Computed values

When migration of the O interstitial in vanadium carbide (VC) [Fm-3m, no. 225] (kick-out configuration with O in place of C at the energy minimum, taken at the highest saddle for 3D migration, with 4 C and 4 V around O) is calculated with r2SCAN (remark: run without spin, though r2SCAN would give the crystal moments), the shortest O-C distance is 1.81 Å, the shortest O-V distance is 1.91 Å, the distance of O from the nearest ideal C site is 1.55 Å and the length of O's hop is 0.95 Å.